[GGA-PBEsol] substitutional Ag at the Σ5(310)[001] symmetric tilt grain boundary in fcc Cu, areal density of 1 Ag per 0.20 nm² of interface, extension normal to the interface at 0 K, in-plane cell vectors frozen, 40-site bicrystal, minimum width 3.6 Å, interfaces 12 Å apart, strain relative to the Ag-free bicrystal length, tensile stress positive: normal stress σ at a strain of 18% = 17.9 GPa, normal stress σ at a strain of 18.75% = 17.8 GPa